First-principles data

[r²SCAN] RbNaO (space group P4/nmm, #129): frequency of the highest phonon mode = 402 1/cm, frequency of the highest longitudinal optical (LO) mode at the Γ point = 402 1/cm, average phonon frequency ⟨ω⟩ = 183 1/cm, Debye temperature from the mean phonon frequency = 352 K, largest phonon DOS gap = 0 1/cm, vibrational zero-point energy = 34.1 meV per atom
[r²SCAN] Y(CN2)F (space group Cmcm, #63): frequency of the highest phonon mode = 2241 1/cm, frequency of the highest longitudinal optical (LO) mode at the Γ point = 2240 1/cm, average phonon frequency ⟨ω⟩ = 510 1/cm, Debye temperature from the mean phonon frequency = 979 K, largest phonon DOS gap = 708 1/cm, vibrational zero-point energy = 94.9 meV per atom
[r²SCAN] Ba3Pt4Al4 (space group Cmcm): frequency of the highest phonon mode = 357 1/cm, average phonon frequency ⟨ω⟩ = 145 1/cm, Debye temperature from the mean phonon frequency = 279 K, largest phonon DOS gap = 93 1/cm, vibrational zero-point energy = 27.0 meV per atom, isochoric specific heat capacity (298 K) = 0.199 kJ/(kg K)
[r²SCAN] Ba3AlO5 (space group I4/mcm, #140) (remark: has imaginary modes; may be too low, without LO-TO splitting): frequency of the highest phonon mode = 740 1/cm